crystal, case, theory, remark, result
polar o-phase (Pca21) Hf0.5Zr0.5O2 (111) film with 5 layers of metal ions and vacuum on both sides, "c-axis polarization, alternating hafnium and zirconium planes, uptake of 1 NH2⁻ per 45 Å² on the positive face and as many H⁺ on the negative face", r²SCAN+rVV10, not checked against measurements, "average net cation charge from Bader analysis in cation layer 1, counted from the face with positive bound charge 2.63 e; average net cation charge from Bader analysis in cation layer 2, counted from the face with positive bound charge 2.67 e; average net cation charge from Bader analysis in cation layer 3, counted from the face with positive bound charge 2.67 e; average net cation charge from Bader analysis in cation layer 4, counted from the face with positive bound charge 2.68 e; average net cation charge from Bader analysis in cation layer 5, counted from the face with positive bound charge 2.65 e"
*Si(CH3)(OC(CF3)(CHC(CF3)(O))) → *SiOC(CF3)(CHC(CF3)(O)) + *CH3 step on copper (111), -, harmonic transition-state theory on RPBE//rev-vdW-DF2, -, log10(kf/s⁻¹) at 200 °C -3.2; log10(kf/s⁻¹) at 300 °C -0.4; log10(kf/s⁻¹) at 400 °C 1.5; base-10 logarithm of the per-site reverse rate constant in s⁻¹ at 300 °C and unit coverages 10.4
melt-quenched amorphous InGaZnO4 (quench rate 3 K/ps), "O atom (neighbours Zn at 2.05 Å (which has 4 O), In at 2.13 Å (5 O), In at 2.18 Å (5 O), In at 2.27 Å (4 O); 2.99 Å from the defect) at an O vacancy (charge +1; the missing O was bonded to 3 In; nearest metals In at 2.1 Å, In at 2.2 Å, In at 2.3 Å, Zn at 2.9 Å and Ga at 3.4 Å)", r2SCAN meta-GGA, a learned potential made the glass; this form is never the stable one in HSE06, Ns↑ − Ns↓ in the atom's PAW sphere 0.013 electrons; atomic p spin population (PAW sphere) 0.064 electrons
reaction Ni(cyclo[CCHCHCHCH])(CH2CHCH2)* → Ni(CH2CHCH2)* + cyclo[CCHCHCHCH]* on Ni-terminated δ-Ni2Si(100) (axes b < a < c), -, harmonic transition-state theory on RPBE//rev-vdW-DF2, -, log10(kf/s⁻¹) at 200 °C 7.9; log10(kf/s⁻¹) at 300 °C 8.8; log10(kf/s⁻¹) at 400 °C 9.4; base-10 logarithm of the per-site reverse rate constant in s⁻¹ at 300 °C and unit coverages 11.8
amorphous InGaZnO_x (In/Ga/Zn molar ratio 5/1/6), "Zn atom (bonded to 4 O at 1.94 to 2.12 Å), quenched, defect-free, sample ID 2", HSE06 on r²SCAN geometries, "such values missed their lab check; a learned potential made the glass; the sign means little, as η is near 1", ⁶⁷Zn quadrupole coupling constant (C_Q) -28.4 MHz
B-tantala, "Re_Ta, μi = μi(pure element) for every species", rev-vdW-DF2 with HSE06 band edges, not checked against measurements, defect formation energy with EF halfway between the VBM and CBM 4.61 eV; most stable charge state with the Fermi level at midgap 2 e
the reaction MoO2Cl2(g) + 8 SiHCl3(g) → MoSi2(s) + 3 SiCl4(g) + 2 SiCl3OH(g) + SiCl2(g) + 6 HCl(g), -, ωB97M-V with measured sublimation enthalpies and rev-vdW-DF2's formation energy of the solid, this method missed its lab check, ΔH_rxn(298 K) 0.01 eV
Mg/Zr co-substituted wurtzite AlN with cation-site fractions of 12.5% Mg and 12.5% Zr, "zero pressure, single Al36Mg6Zr6N48 SQS realization, uniform (no nucleation or domain walls) switching through the layered hexagonal structure", DFT (PBEsol), not checked against measurements, "ferroelectric switching barrier 91.6 meV per formula unit; energy of the switched state relative to the initial state, with the dopant sites unchanged -6.3 meV per formula unit; half the switched polarization along c 116.1 μC cm⁻²"